formula & system & method & remark & mean internuclear distance r of the bonds taking part in the stretch [angstrom] \\
\hline
α-cristobalite SiO2(101) with a single-silanol density of 4.9 nm⁻² & band of the antisymmetric Mo-Cl stretch of Cl bonded to Mo (one mode per cell) at the reacting site after the step O-MoCl4* + AlMe3 → O-MoMeCl3* + AlMe2Cl (earlier: MoCl5 binds at O-H and loses Cl as HCl), 1.6 nm² cell & PBEsol & the product may have lower forms & 2.276 \\